DFT results

CaZn3Mn4O12 (space group Im-3); PBE+U; a-axis lattice constant 7.387 Å
Ti4Al2CN (space group P-3m1), external pressure of 5 GPa; DFT-PBEsol; a-axis lattice constant 2.977 Å; unit-cell edge length c 13.44 Å; mass per unit volume 4.370 g/cm3; ⟨dNN⟩ 2.247 Å; smallest first-neighbour distance of aluminum 2.793 Å; distance from Al to its farthest first-shell neighbor 2.977 Å; vs experiment: Ti2AlC0.5N0.5 (alloy, hexagonal, P63/mmc) at ambient pressure: density = 4.2 g/cm³ (polycrystal, experimental density)
ordered Sn0.25Ge0.75 (space group P-6m2); DFT-PBEsol; a-axis lattice constant 4.165 Å; unit-cell edge length c 13.69 Å; mass per unit volume 5.438 g/cm3; ⟨dNN⟩ 2.498 Å
InAl2BAs4 (space group R3m); DFT (LDA); a-axis lattice constant 3.901 Å; unit-cell edge length c 38.71 Å; mass per unit volume 4.681 g/cm3; ⟨dNN⟩ 2.318 Å
Cu3AsSe4 (space group I-42m); DFT (r2SCAN); a-axis lattice constant 5.566 Å; unit-cell edge length c 11.06 Å; mass per unit volume 5.636 g/cm3; ⟨dNN⟩ 2.393 Å; smallest first-neighbour distance of arsenic 2.454 Å; distance from As to its farthest first-shell neighbor 2.454 Å; vs experiment: a = 5.57, c = 10.957 Å (298 K), density = 5.61 g/cm³
In2SeS (space group Pm); PBE+D3(BJ); a-axis lattice constant 6.847 Å; b lattice parameter 3.961 Å; unit-cell edge length c 8.523 Å; mass per unit volume 5.092 g/cm3; ⟨dNN⟩ 2.569 Å; conventional-cell β 106.0 degrees
Hf3SnO8 (space group P2/m), external pressure of 3 GPa; DFT-PBE; a-axis lattice constant 4.830 Å; b lattice parameter 3.215 Å; unit-cell edge length c 9.659 Å; mass per unit volume 8.659 g/cm3; ⟨dNN⟩ 2.082 Å; average Sn-site bond length (6 nearest neighbors) 2.088 Å
WN (space group I4/mmm); DFT-PBE; a-axis lattice constant 2.834 Å; unit-cell edge length c 12.25 Å; mass per unit volume 13.36 g/cm3; ⟨dNN⟩ 2.090 Å; smallest first-neighbour distance of tungsten 2.090 Å; distance from W to its farthest first-shell neighbor 2.090 Å; vs experiment: WN (phase not stated): density = 15940 kg/m³